With r²SCAN+rVV10, we obtain for perovskite SrTiO₃:Ba (1 Ba_Sr per 4 f.u.) ((001) film clamped to the lattice of SrRuO3, space group Pm) (remark: not checked against measurements; for one orientation of the dopants) an effective co-ordination number of strontium of 11.9, a maximum strontium offset with respect to its site in the ideal structure of 0.08 angstrom, a mean bond distance around Ti of 1.951 angstrom, a minimum bond length around Ti of 1.865 angstrom, an effective co-ordination number of titanium of 5.8 and a maximum titanium offset with respect to its site in the ideal structure of 0.11 angstrom.